First-principles data

[rVV10] In2SSeTe (space group Cm), sheet, 2 layers: DOS near E_F (about ±0.2 eV) = 0.164 states/eV per atom
[SOGGA] (001) Ag4Cu surface (space group Cmcm), t_film = 4.0 Å (remark: doubtful: the k-mesh, or the interpolation on it, may be too coarse): DOS near E_F (about ±0.2 eV) = 0.385 states/eV per atom
[DFT-HSE06] (100) HfNi7As2 surface (space group I4/mmm), t_film = 7.4 Å: DOS near E_F (about ±0.2 eV) = 0.389 states/eV per atom
[rVV10] NbMo4SSe9 (space group Cm), sheet, 1 layer: DOS near E_F (about ±0.2 eV) = 0.502 states/eV per atom